Simulation summary

## Mg2InBi (P4/mmm), As substituting for Bi, 1 in 8
r²SCAN results
lattice constant a: 4.844 Å
lattice constant c: 4.172 Å
mean distance from the doped site to its 12 nearest neighbours: 3.162 Å
change in volume per atom: -1.731 %

## Al2CaCu2 (No. 139), neutral Al vacancy (4-fold site), calculated in a cell of 30 atoms
r²SCAN results
mean outward shift of the defect site's first shell of neighbours: -0.023 Å
largest shift of a host atom: 0.276 Å

## BiY5Zn2 (No. 140), substitutional Li on the Zn site, 1-in-8 replacement
HSE results
remark: doubtful: it includes the strain energy of another functional's geometry
substitution energy: 1.30 eV

## Ag2SnSe3 (Fdd2), Cd substituting for Ag (site 1 of 3), 1 in 8
optB86b-vdW results
remark: doubtful: it includes the strain energy of another functional's geometry
substitution energy: -0.47 eV

## L12 Ir3Nb
TASK results
density of states within about 0.4 eV of the Fermi level: 0.371 states/eV per atom

## Ga4La3Y (No. 123)
r²SCAN results
density of states within about 0.4 eV of the Fermi level: 0.546 states/eV per atom

## MgAgAs-type AuErSn, neutral Er vacancy, calculated in a cell of 24 atoms
r²SCAN results
density of states within about 0.4 eV of the Fermi level: 1.408 states/eV per atom
spin polarisation near the Fermi level: -71.79 %
net spin moment of the cell: 20.93 μB
largest spin moment on one atom: 2.852 μB

## N10NbTi8W (No. 65)
r²SCAN results
remark: doubtful: the cell and its end members may not have kept one structure
energy of mixing from Ti4NbN5 and Ti4WN5 in the I4/mmm structure: -1.895 meV/atom

## S5Ta3 (No. 1)
r²SCAN results
formation energy: -1.26 eV per atom

## Ta2Co (I4/mcm), Ti substituting for Ta, 1 in 16
TM results
density of states within about 0.4 eV of the Fermi level: 0.947 states/eV per atom

## Ag3CuPt8 (No. 115)
GGA-PBEsol results
density: 16.34 g/cm³
mean distance to the nearest neighbour: 2.729 Å
lattice constant a: 5.187 Å
lattice constant c: 7.357 Å
mean distance from Ag to its 16 nearest neighbours: 3.081 Å
mean distance from Cu to its 16 nearest neighbours: 3.068 Å

## PtSiTa (No. 62)
AM05 results
density of states within about 0.4 eV of the Fermi level: 0.518 states/eV per atom